| Formula | Symmetry | Case | Method | Remark | ΔHf [eV per atom] |
|---|---|---|---|---|---|
| Al3Fe4Ni | Cmmm | - | LDA | doubtful | -0.28 |
| In6Sc5Ti | Immm | - | vdW-DF | doubtful: it includes the strain energy of another functional's geometry | -0.29 |
| Ti5Cu3 | Im-3m | - | HSE | - | 0.15 |
| GeSSc6Te4 | C2/m | - | r²SCAN | - | -1.41 |
| Au2SnBi | Pmmn | - | r²SCAN+SOC | - | -0.06 |
| S2Se4Sn2Zr | C2/m | 2D sheet, 1 layer | LDA | doubtful: it includes the strain energy of another functional's geometry | -0.63 |
| AgO2Tl | R-3m | - | SevenNet-0 (machine-learned potential) | - | -0.52 |
| Cl4KTl | I41/a | - | GGA-PBEsol | - | -1.21 |